Simulation summary

r2SCAN meta-GGA gives La<sub>2</sub>PdAg<sub>2</sub> (#38) a compression modulus of 63 GPa.
r2SCAN meta-GGA gives Zr<sub>5</sub>In<sub>3</sub> (#65) an E<sub>form</sub> of -0.32 eV atom⁻¹.
r2SCAN meta-GGA predicts that CrTi<sub>3</sub>Te<sub>6</sub> (#148) has a slope of ln(magnetic moment) vs. ln(volume) of 0.29 and a hydrostatic bulk modulus of 42.9 GPa.
r2SCAN+rVV10 shifted to the HSE06 gap gives C<sub>16</sub>H<sub>24</sub>N<sub>6</sub>O<sub>22</sub> (#2) an index of refraction at 23° to the a-axis for a wavelength of 589 nm of 1.55, a 589 nm refractive index along an indicatrix axis inclined at 14° to b of 1.78 and a principal refractive index at 589 nm (axis inclined 28° to c) of 1.85.
r2SCAN+U predicts that calcite-type FeBO3 (R-3c) has a V<sub>zz</sub> at the Fe nucleus of -2.12 ×10²¹ V/m², an asymmetry parameter of the electric field gradient at Fe of 0.00, a V<sub>zz</sub> at the B nucleus of 2.79 ×10²¹ V/m², an asymmetry parameter of the electric field gradient at B of 0.00, a magnitude of C<sub>Q</sub>(B) of 2.74 MHz and a position of the highest-frequency peak in the boron NQR spectrum of 1.37 MHz.
r2SCAN meta-GGA predicts that Rh<sub>2</sub>Ir<sub>3</sub> (#139) has an unscreened intraband plasma energy of 9.40 eV, a smallest eigenvalue of the unscreened plasma frequency tensor of 8.82 eV, a quasi-static Q<sub>LSPR</sub> (−ε<sub>1</sub>/ε<sub>2</sub>) at 633 nm of 0.72, a solar absorptance of an opaque sample of 19 %, a T<sub>lum</sub> (film thickness 10 nm) of 8 % and a width of the hyperbolic region of 0.00 eV.
HSE06 hybrid DFT gives praseodymium aluminum borate (#15) (remark: 4f levels left out) a calculated minimum direct band gap of 6.83 eV.
HSE06 hybrid DFT predicts that C<sub>2</sub>H<sub>6</sub>MnO<sub>6</sub>P<sub>2</sub> (#2) has a calculated E<sub>gap</sub> of 5.64 eV.
r2SCAN+rVV10 predicts that La<sub>6</sub>SbAs<sub>2</sub>S<sub>3</sub> (#12) has a Fermi-level DOS projected onto S 3p orbitals (per eV per S atom) of 0.049.
r2SCAN meta-GGA gives Mn2NiP (I-4) a calculated E<sub>gap</sub> of 0.00 eV.
r2SCAN meta-GGA gives Rh<sub>2</sub>PtSn<sub>4</sub> (#166) a mean Bader charge on rhodium atoms of -0.81 e, a mean Bader charge on platinum atoms of -0.99 e and a mean Bader charge on tin atoms of 0.65 e.
r2SCAN shifted to the HSE06 gap gives Sr2SmBiO6 (P21/c) a static refractive index n(0) of 1.99, a high-frequency dielectric constant of 3.96, an index of refraction at 589 nm of 2.04, an optical birefringence (λ → ∞) of 0.015, a 589 nm birefringence of 0.016 and an Abbe number V<sub>d</sub> of 24.
r2SCAN with spin–orbit coupling predicts that Rb2ZnSi2O6 (C2221) has a r2SCAN band gap with spin-orbit coupling of 4.69 eV.
r2SCAN meta-GGA predicts that Ti<sub>4</sub>Co<sub>2</sub>Ga<sub>5</sub> (#10) has an elastic stiffness constant C<sub>44</sub> of 94.1 GPa, an elastic stiffness constant C<sub>55</sub> of 70.7 GPa, an elastic stiffness constant C<sub>66</sub> of 95.4 GPa, an elastic stiffness constant C<sub>15</sub> of -21.2 GPa, an elastic stiffness constant C<sub>25</sub> of 5.9 GPa and an elastic stiffness constant C<sub>35</sub> of 9.8 GPa.
r2SCAN+rVV10 predicts that CuSnSb<sub>2</sub> (#122) has an interband ε<sub>2</sub> at 0.5 eV of 12, an interband ε<sub>2</sub> at 0.75 eV of 11, an interband ε<sub>2</sub> at 1 eV of 21, an interband ε<sub>2</sub> at 1.25 eV of 9.8, an interband ε<sub>2</sub> at 1.5 eV of 9.3 and an interband ε<sub>2</sub> at 2 eV of 7.7.
r2SCAN meta-GGA predicts that Ra<sub>3</sub>CaTa<sub>2</sub>O<sub>9</sub> (#164) has a mean Bader charge on radium atoms of 1.63 e, a mean Bader charge on calcium atoms of 1.58 e, a mean Bader charge on tantalum atoms of 2.95 e and a mean Bader charge on oxygen atoms of -1.37 e.
r2SCAN meta-GGA gives BaCu<sub>4</sub>Se<sub>4</sub> (#87) a width of the hyperbolic region of 0.00 eV and a mean imaginary part of the interband dielectric function from 800 to 2500 nm of 7.0.
r2SCAN meta-GGA gives MgRhAl2 (Cmcm) a Rh 4d PDOS per atom integrated over occupied states of 8.7, a band center ε_4d − E<sub>F</sub> of occupied Rh states of -2.96 eV, an Al 3p PDOS per atom integrated over occupied states of 2.4 and a band center ε_3p − E<sub>F</sub> of occupied Al states of -3.39 eV.
r2SCAN+rVV10 predicts that defect chalcopyrite cadmium gallium selenide has an elastic stiffness constant C<sub>11</sub> of 59.2 GPa, an elastic stiffness constant C<sub>12</sub> of 26.6 GPa, an elastic stiffness constant C<sub>13</sub> of 35.3 GPa, an elastic stiffness constant C<sub>33</sub> of 57.6 GPa, an elastic stiffness constant C<sub>44</sub> of 32.6 GPa and an elastic stiffness constant C<sub>66</sub> of 27.1 GPa.
r2SCAN meta-GGA gives SrHfTiIr<sub>2</sub> (#119) a mean atoms-in-molecules (AIM) basin volume for Sr of 18.2 Å3, a mean atoms-in-molecules (AIM) basin volume for Hf of 15.4 Å3, a mean atoms-in-molecules (AIM) basin volume for Ti of 11.7 Å3 and a mean atoms-in-molecules (AIM) basin volume for Ir of 31.0 Å3.
r2SCAN meta-GGA predicts that NiRh<sub>3</sub>In<sub>4</sub> (#139) has a V<sub>zz</sub> at the Ni nucleus of 0.32 ×10²¹ V/m², an asymmetry parameter of the electric field gradient at Ni of 0.00, a magnitude of C<sub>Q</sub>(Ni) of 1.27 MHz, a position of the highest-frequency peak in the nickel NQR spectrum of 0.634 MHz, a V<sub>zz</sub> at the In nucleus of -2.26 ×10²¹ V/m² and an asymmetry parameter of the electric field gradient at In of 0.11.
r2SCAN with spin–orbit coupling gives C<sub>16</sub>H<sub>28</sub>N<sub>6</sub>O<sub>18</sub>P<sub>4</sub>Zn<sub>2</sub> (#2) a spin splitting of the valence band of 0.00 meV, a linear spin-splitting coefficient for holes of 0.00 eV Å, a spin-splitting energy ΔE (CB) of 0.00 meV and a SOC-induced spin-splitting parameter α (conduction band) of 0.00 eV Å.
r2SCAN meta-GGA gives Ba<sub>2</sub>Cu<sub>2</sub>O<sub>5</sub> (#33) a mean atoms-in-molecules (AIM) basin volume for Ba of 25.8 Å3, a mean atoms-in-molecules (AIM) basin volume for Cu of 11.8 Å3 and a mean atoms-in-molecules (AIM) basin volume for O of 15.4 Å3.
r2SCAN meta-GGA gives Cr<sub>2</sub>MnGaN (#25) an electronic DOS at the Fermi energy of 0.57 per eV per atom.